First-principles data

1. Be2Se3Zn (010) (space group Cc), ZnBeSe-terminated, with Se beneath, from the bulk band edges: hybrid DFT (HSE06) electron affinity 2.8 eV
2. Bi2O6S (space group C2/c), missing bismuth atom: r2SCAN with HSE06 band edges transition level above valence band (+2/+1) 0.79 eV, transition level below conduction band (+2/+1) 3.25 eV, transition level above valence band (+1/-3) 1.00 eV, transition level below conduction band (+1/-3) 3.03 eV
3. Tl2GeSe3 (space group P-1), Se vacancy, site 2i at 0.24 0.78 0.08, in the growth that favours it most: r2SCAN+rVV10 with HSE06 band edges (remark: further charges may be stable; From another starting structure this defect rearranged the whole cell, so a lower form exists, its energies are upper limits, and its levels may be wrong) formation energy with Fermi level at valence band top (charge +2) 0.69 eV, formation energy with Fermi level at valence band top (charge +1) 0.75 eV, formation energy with Fermi level at valence band top (charge 0) 0.78 eV
4. O9V2Zn4 (space group P21), native zinc interstitial, growth conditions most conducive to defect formation: r2SCAN with HSE06 band edges formation energy with Fermi level in mid gap 0.74 eV
5. Er2MgSe4 (space group Fd-3m), magnesium antisite on the erbium site: r2SCAN+rVV10 with HSE06 band edges (remark: further charges may be stable) zero phonon line (electron capture at charge 0) 1.82 eV, relaxation energy (electron capture at charge 0) 0.57 eV, mean phonon energy (electron capture at charge 0) 20 meV, lower bound on the Huang Rhys factor (electron capture at charge 0) 28.9, classical barrier to nonradiative capture (electron capture at charge 0) 0.68 eV, emission peak if radiative (electron capture at charge 0) 1.25 eV
6. H12K2N6Sn (space group R-3), substitutional oxygen on the nitrogen site: r2SCAN with HSE06 band edges (remark: further charges may be stable) unpaired electrons (charge +1) 0.00, unpaired electrons (charge 0) 1
7. BaIn2O4 (space group P21/c), K on Ba's site, site 4e at 0.08 0.24 0.44: DD-RSH-CAM transition level above valence band (+1/0) 1.29 eV, transition level below conduction band (+1/0) 2.63 eV, transition level above valence band (0/-1) 1.61 eV, transition level below conduction band (0/-1) 2.30 eV
8. O11Se2V2 (space group C2/c), interstitial lithium atom: r2SCAN with HSE06 band edges transition level above valence band (+1/0) 2.90 eV, transition level below conduction band (+1/0) 0.83 eV